DFT results

ZrGeSi2O8 [C2], -1.5% biaxial strain in the (100) plane by PW91 (remark: doubtful) → hole mass (harmonic mean over directions) 3.140 m_e
ordered Mg0.4Zn0.6S0.8Se0.2 [R3m], +4.5% biaxial strain in the (0001) plane, other dimensions held by DFT (PBE) → hole mass (harmonic mean over directions) 0.425 m_e
TiSiN2O [Cc] by DFT (PBEsol) (remark: doubtful) → hole mass (harmonic mean over directions) 2.200 m_e
ZnN4H8Br2 [C2/m] by r2SCAN meta-GGA (remark: doubtful) → hole mass (harmonic mean over directions) 1.367 m_e
ordered Hf0.75Ti0.25O2 [Immm], -3% uniaxial strain along [100] by DFT (PBEsol) → hole mass (harmonic mean over directions) 2.293 m_e, uniaxial stress, positive in tension -12.49 GPa
NaCl-type magnesium selenide by PW91 → hole mass (harmonic mean over directions) 0.353 m_e
ordered Ge0.2Si0.8 [Imma] by DFT (PBE) → hole mass (harmonic mean over directions) 0.193 m_e
lithium niobium sulfide (Li3NbS4) [P-43m], +2.25% biaxial strain in the (001) plane by optB88-vdW (remark: doubtful) → hole mass (harmonic mean over directions) 2.062 m_e
CdMnTe2 [P3m1] by DFT (PBE) (remark: not the ground state) → hole mass (harmonic mean over directions) 0.190 m_e, largest spin moment on one atom 4.305 μB
ZrOS [P213] by DFT (PBEsol) → hole mass (harmonic mean over directions) 0.626 m_e
TiSiC2 [P63mc], +3% biaxial strain in the (0001) plane, other dimensions held by mBJ → hole mass (harmonic mean over directions) 0.730 m_e
perovskite thallium manganese fluoride, +0.75% uniaxial strain along [001] by DFT-LDA (remark: doubtful) → hole mass (harmonic mean over directions) 3.181 m_e
VCl2 [C2/m] by PBE+D3(BJ) → hole mass (harmonic mean over directions) 2.472 m_e, largest spin moment on one atom 2.474 μB
magnesium tin oxide (MgSn5O6) [Cm] by vdW-DF → hole mass (harmonic mean over directions) 0.913 m_e
Ge3Si11 [Imm2], at 6 GPa by r2SCAN+rVV10 → hole mass (harmonic mean over directions) 0.203 m_e
Cu3TaAs2I2 [Cmm2], +1.5% biaxial strain in the (010) plane, other dimensions held by r2SCAN meta-GGA → hole mass (harmonic mean over directions) 0.454 m_e
ZnSiO3 [R32] by DFT-LDA (remark: doubtful) → hole mass (harmonic mean over directions) 1.280 m_e
calcium zinc oxide (CaZn3O4) [Amm2], +1% biaxial strain in the (010) plane by mBJ → hole mass (harmonic mean over directions) 1.483 m_e
ordered Sc0.25Al0.75N [Cm], on the lattice of GaAl3N4 by DFT-LDA (remark: doubtful) → hole mass (harmonic mean over directions) 3.953 m_e
ordered KAuI1.5Cl1.5 [Fmm2] by BLYP+D3 → hole mass (harmonic mean over directions) 0.146 m_e
potassium germanium iodide [R3m], on the lattice of TlGeI3 by DFT-LDA → hole mass (harmonic mean over directions) 0.109 m_e
MgVAsO6 [Cm] by DFT (PBEsol) (remark: doubtful) → hole mass (harmonic mean over directions) 5.297 m_e
TaNbO5 [P2/m], +2.25% shear strain between [010] and [100] by DFT (PBEsol) (remark: doubtful) → hole mass (harmonic mean over directions) 2.023 m_e
K2SbNbO6 [Fm-3m] by r2SCAN meta-GGA (remark: doubtful) → hole mass (harmonic mean over directions) 1.411 m_e